{"formula": "aqueous cleavage of the Si-O bond of Si(OH)-O at a corner of the cube Si8O12, whose other corners bear H (a cluster model of SiO2) by F⁻", "case": "associative attack at 1 molar etchant, with 3 more water molecules included explicitly", "xc": "ωB97M-V/SMD//B3LYP-D4", "remark": "this method missed its lab check; B3LYP-D4 and ωB97M-V disagree, so the saddle may be misplaced", "Gibbs free energy barrier at 25 °C (largest rise from the reactants or any preceding minimum) [kJ mol⁻¹]": 122.1, "log10 k (Eyring, per bond, k in s⁻¹, 25 °C, 1 M etchant)": -8.6, "base-10 logarithm of the second-order rate constant per bond in L/(mol·s) from the Eyring equation at 25 °C and infinite dilution": -6.7}
{"formula": "scission of the Si–Si bond in the Si native oxide model cluster SiH(OSiH3)2-SiH3 by aqueous HF2⁻", "case": "associative attack at 1 molar etchant, with 3 more water molecules included explicitly", "xc": "LC-ωPBE-D3(BJ)/SMD//B3LYP-D4", "remark": "this method missed its lab check; rough, as its top isn't a saddle", "Gibbs free energy barrier at 25 °C (largest rise from the reactants or any preceding minimum) [kJ mol⁻¹]": 80.3, "log10 k (Eyring, per bond, k in s⁻¹, 25 °C, 1 M etchant)": -1.3}
{"formula": "the aqueous cleavage of the B-O bond of B(OH)2-OSi(OH)3 (a cluster model of borosilicate glass) by water", "case": "3 further explicit waters, in pure water, an alternative to the lowest path found, associative path", "xc": "PBE0-D3(BJ)/SMD//B3LYP-D4", "remark": "this method missed its lab check", "Gibbs free energy barrier at 25 °C (largest rise from the reactants or any preceding minimum) [kJ mol⁻¹]": 51.6}
{"formula": "HF2⁻ attack on GeH(SiH3)F–H (molecular model of SiGe) in water with rupture of the Ge–H bond", "case": "3 additional explicit water molecules, 1 M etchant, direct pathway without an adduct, not the lowest path found", "xc": "LC-ωPBE-D3(BJ)/SMD//B3LYP-D4", "remark": "this method missed its lab check; ωB97M-V's barriers for Ge and SiGe are far above those from measured etch rates", "Gibbs free energy barrier at 25 °C (largest rise from the reactants or any preceding minimum) [kJ mol⁻¹]": 126.7}